Simulation summary

cubic PdSe [F$\bar{4}$3m] | PET-OMAD-S (machine-learned potential) | ΔE relative to P42/m: 238.3 meV/atom